First-principles data

DFT (r2SCAN) predicts that Cd3Ga4MoO12 in Ia-3 has a magnetic moment per atom of 0.00 Bohr magnetons per atom.
hybrid DFT (HSE06) gives tetragonal Ba3In2O5F2 in I4/mmm, no. 139 a magnetic moment per atom of 0.00 Bohr magnetons per atom.
DFT (r2SCAN) gives rhombohedral Ca2Pd3Cd in R-3m, no. 166 a magnetic moment per atom of 0.00 Bohr magnetons per atom.
r2SCAN+rVV10 gives Cs3Tl5 in Cmcm a magnetic moment per atom of 0.00 Bohr magnetons per atom.
DFT (PBEsol) gives Mg2PdPt4Zn3 in Pmmm a magnetic moment per atom of 0.00 Bohr magnetons per atom.
r2SCAN+D3 predicts that CsNH2 in P21/m has a magnetic moment per atom of 0.00 Bohr magnetons per atom.
r2SCAN+rVV10 predicts that LaBiSb2O8 in C2 has a magnetic moment per atom of 0.00 Bohr magnetons per atom.
DFT (r2SCAN) gives monoclinic BaBeSiO4 in Cm, no. 8 a magnetic moment per atom of 0.00 Bohr magnetons per atom.
DFT (r2SCAN) predicts that orthorhombic TeSeO4 in Ima2, no. 46 has a magnetic moment per atom of 0.00 Bohr magnetons per atom.
DFT (r2SCAN) predicts that cubic YbSn3 in Pm-3m, no. 221 has a magnetic moment per atom of 0.00 Bohr magnetons per atom.
DFT (r2SCAN) predicts that tetragonal HfTi2Ga4 in I4/mmm, no. 139 has a magnetic moment per atom of 0.00 Bohr magnetons per atom.
rev-vdW-DF2 predicts that tetragonal BaCdAlH in P4/nmm, no. 129 has a magnetic moment per atom of 0.00 Bohr magnetons per atom.
r2SCAN+rVV10 gives tetragonal Cs2AsCl5 in I4mm, no. 107 a magnetic moment per atom of 0.00 Bohr magnetons per atom.
DFT (r2SCAN) predicts that Sr3ZnSi2O8 in C2/c has a magnetic moment per atom of 0.00 Bohr magnetons per atom.
DFT (r2SCAN) gives CaRh2B2 in Fddd a magnetic moment per atom of 0.00 Bohr magnetons per atom.
r2SCAN+rVV10 predicts that cubic perovskite RbMgCl3 has a magnetic moment per atom of 0.00 Bohr magnetons per atom.
DFT (r2SCAN) predicts that Li2O2 in Cmce has a magnetic moment per atom of 0.00 Bohr magnetons per atom.
DFT (r2SCAN) predicts that cubic ordered Ba0.5Sr0.5Pd2 in F-43m, no. 216 has a magnetic moment per atom of 0.00 Bohr magnetons per atom.
r2SCAN+rVV10 gives tetragonal LiAlH4 in I-4, no. 82 a magnetic moment per atom of 0.00 Bohr magnetons per atom.
r2SCAN+rVV10 predicts that orthorhombic Na2HgSn in Cmcm, no. 63 has a magnetic moment per atom of 0.00 Bohr magnetons per atom.
DFT (r2SCAN) gives cubic Pb3GeS4 in Pm-3m, no. 221 a magnetic moment per atom of 0.00 Bohr magnetons per atom.
DFT (r2SCAN) gives ThPaPt2 in P21/m (remark: the magnetic order is undecided) a magnetic moment per atom of 0.00 Bohr magnetons per atom.
DFT (r2SCAN) gives La2Si6O15 in R-3c a magnetic moment per atom of 0.00 Bohr magnetons per atom.
DFT (r2SCAN) gives trigonal Rb4WRe2O12 in P-3m1, no. 164 a magnetic moment per atom of 0.00 Bohr magnetons per atom.
r2SCAN+D4 gives alpha-GeTe in R3m, no. 160 a magnetic moment per atom of 0.00 Bohr magnetons per atom.
r2SCAN+rVV10 gives CaGa2As2 in R-3m a magnetic moment per atom of 0.00 Bohr magnetons per atom.
HSE06+D3 gives monoclinic In(NH3)2F3 in C2/m, no. 12 a magnetic moment per atom of 0.00 Bohr magnetons per atom.
DFT (r2SCAN) predicts that LiYAu2 in Fm-3m has a magnetic moment per atom of 0.00 Bohr magnetons per atom.
DFT (PBE) predicts that hexagonal Zr2AlN in P63/mmc, no. 194 has a magnetic moment per atom of 0.00 Bohr magnetons per atom.
hybrid DFT (HSE06) gives trigonal ordered InGe0.5Si0.5O3 in P-31c, no. 163 a magnetic moment per atom of 0.00 Bohr magnetons per atom.
DFT (r2SCAN) predicts that tetragonal Be2PtSe3 in P42/mmc, no. 131 has a magnetic moment per atom of 0.00 Bohr magnetons per atom.
r2SCAN+rVV10 predicts that MgIn2Te3 in Immm has a magnetic moment per atom of 0.00 Bohr magnetons per atom.